Simulation summary

AM05 gives Pb₂IrLiO₆ [R3] a DOS near E_F (about ±0.2 eV) of 0.415 states/eV per atom. PBEsol+DMFT predicts that Hf2NbC2N [Imm2] has a maximum long-time d-shell magnetic moment in the paramagnetic phase of 0.098 Bohr magnetons, a max. instantaneous d moment of 1.651 Bohr magnetons and a mass enhancement m*/m of 1.044.